formula & symmetry & system & observed & theory & calculated widest DOS gap near the Fermi level E$_{F}$ [eV] & calculated HOMO-LUMO gap [eV] \\
\hline
zinc(II) oxide & P3m1, #156 & O$_{i}^{0}$ center, 30-atom simulation cell & undoped ZnO (P63mc): band gap = 3.37 eV (300 K) & DD-RSH-CAM & 3.841 & 3.841 \\